Simulation summary

Zn-doped GaP (F-43m, 7.7×10²⁰ cm⁻³, 3.12% of Ga sites substituted), neutral dopants in a periodic supercell, undoped r2SCAN lattice parameters, without SOC
functional: HSE06 on r2SCAN geometries
remark: not checked against measurements
number of free holes per dopant atom: 1
calculated band gap of the pristine host: 2.262 eV

Ga dangling bond (backed by three N) with added SH near the interface of Al2O3 on Al0.25Ga0.75N(0001), 0.8 Å deep in Al0.25Ga0.75N, interface 1, Ga-face (0001) Al0.25Ga0.75N/Al2O3
functional: r2SCAN
remark: one site in one model; its depth differs with its charge; this method missed its lab check
d(S-H), q = 0: 1.337 angstrom
harmonic S-H stretch frequency at charge 0: 2684 cm-1
anharmonic S–H stretching frequency, charge state 0: 2574 cm-1
harmonic ω(S-D) at charge state 0: 1927 cm-1
anharmonic S-D stretch wavenumber at charge state 0: 1871 cm-1

adsorbed SiFI2 on Co/Si-terminated CoSi2(110)
functional: r2SCAN+rVV10//rev-vdW-DF2
remark: the same calculation in rev-vdW-DF2 missed its lab check
energy of formation from HF(g), SiH4(g), HI(g) and H2(g): -4.48 eV

amorphous mixed oxide of indium, gallium and zinc in the atomic proportions 3:1:2, O atom (bonded to 3 In and 1 Zn; 3.00 Å from the defect) at an O vacancy holding two H (charge +2; as one H on metal and a hydroxyl; the missing O was bonded to 4 In; nearest metals In at 2.1 Å, In at 2.3 Å, In at 2.3 Å, In at 2.6 Å and Ga at 3.5 Å)
functional: r2SCAN
remark: such values missed their lab check; a learned potential made the glass; the sign means little, as η is near 1
¹⁷O quadrupole coupling constant (C_Q): 2.40 MHz
electric-field-gradient (EFG) asymmetry η: 0.92